Calculated properties

Calculations on aqueous [RuO2(C4H4O6)(H2O)] (trigonal bipyramidal, triplet, ligand bound by 1 alcohol O and 1 carboxyl O, protonated at alcohol O and carboxyl O; ligand, in any protonation state: L-tartrate) with B3LYP-D4/C-PCM with no outer waters yield a bond length from Ru to the ligand's alcohol O of 1.868 Å, a Ru–O(carboxyl) bond length of 1.998 Å, a Ru–O bond length for the oxo ligand of 1.711 Å and a d(Ru–OH2) of 2.118 Å.